formula, symmetry, case, theory, remark, energy of substitution [eV]
Mn8 Nb3 W1, P3m1, "Cu on the Mn site (Cu_Mn) (site 2 of 4), 1 out of 24", PBEsol, "doubtful: the cells may differ in a second way, such as a distortion that only some of them made, so their differences needn't come from the stated change", 0.6